When FeIrP (No. 38) ((001) plane strained biaxially by -1%) is calculated with PBE (remark: doubtful), the density of states within about 0.2 eV of the Fermi level is 0.367 states/eV per atom and the spin polarisation near the Fermi level is -59.90 %.